Q: What does PBEsol ΔSCF on HSE06 geometries give for a Si atom (bonded to 1 N at 1.71 Å and 3 Si at 2.35 to 2.36 Å; 1.1 Å into the Si0.75Ge0.25 from the interface) in a stack of nitrided SiO2 on Si0.75Ge0.25(110) strained to Si (remark: atoms' shifts narrowly missed their lab check; one small model of the interface; the frozen core made Si's shifts 12% too large in test molecules)?
A: The ΔEB(Si 2p) referenced to the average line position inside the Si0.75Ge0.25 is 0.22 eV, the initial-state ΔBE(Si 2p) vs. mean line in the Si0.75Ge0.25 interior is -0.17 eV and the Si 2p final-state shift vs. the mean BE inside the Si0.75Ge0.25 layer is 0.39 eV.

Q: What does r2SCAN ΔSCF give for a substitutional Ru dopant in diamond cubic Si (charge 0, atom: Si with 1 Ru at 2.32 Å and 3 Si at 2.37 Å, 2.3 Å from the defect) (remark: such values missed their lab check; one k-point can split like atoms by about 0.3 eV; the frozen core may make Si's shifts 10 to 20% too large)?
A: The Si 2p core-level shift (CLS) referenced to the ideal bulk crystal is -0.22 eV, the initial-state term of ΔEB(Si 2p) (defective minus perfect crystal) is -0.16 eV and the ΔEB(Si 2p) due to final-state effects (vs. the pristine host) is -0.06 eV.

Task: estimate the r2SCAN ΔSCF on HSE06 geometries result for a Si atom (bonded to 4 O at 1.61 to 1.63 Å; 4.9 Å into the amorphous SiO2 from the interface) in a stack of (001)Si/SiO2 structure (model no. 2) (remark: atoms' shifts narrowly missed their lab check; one small model of the interface; the frozen core made Si's shifts 12% too large in test molecules; includes this model's interface dipole).
Answer: EB − ⟨EB⟩ for Si 2p (average taken inside the Si layer) 4.36 eV

Task: estimate the HSE06 ΔSCF result for a Si atom (bonded to 4 C at 1.70 to 1.89 Å; bonded to the added C; 5.0 Å into the 4H-SiC from the interface) at interstitial C (charge -2; 6.5 Å into the 4H-SiC from the interface) in a stack of SiO2/4H-SiC(11-20) (remark: atoms' shifts narrowly missed their lab check; one small model of the interface; the frozen core made Si's shifts 12% too large in test molecules).
Answer: Si 2p CLS vs. the mean BE inside defect-free 4H-SiC -2.09 eV

Q: What does r2SCAN ΔSCF on HSE06 geometries give for a Si atom (bonded to 3 O at 1.63 to 1.66 Å and 1 Si at 2.39 Å; 1.3 Å from the defect's centre; 2.5 Å into the amorphous SiO2 from the Si/SiO2 interface at the channel's lower face) at an O vacancy (charge 0; 2.2 Å into the amorphous SiO2 from the Si/SiO2 interface at the channel's lower face) in a stack of HfO2/SiO2/Si(001) (remark: atoms' shifts narrowly missed their lab check; one small model of the interface; the frozen core made Si's shifts 12% too large in test molecules)?
A: The defect-induced shift in the Si 2p binding energy of the same atom is -0.70 eV.